DFT results

Compound	Symmetry	Theory	Result
NaAg<sub>2</sub>Cl<sub>5</sub> (sodium silver chloride)	Cmcm, #63	r2SCAN+rVV10 shifted to the HSE06 gap	onset of direct absorption at 10 per μm 1.44 eV; efficiency of an ideal solar cell 0.5 μm thick by direct absorption 27.9 %
Na6ZnF8	Fm-3m	r2SCAN shifted to the HSE06 gap	onset of direct absorption at 10 per μm 8.89 eV; direct absorption at 589 nm 0.00 per μm; efficiency of an ideal solar cell 0.5 μm thick by direct absorption 0.0 %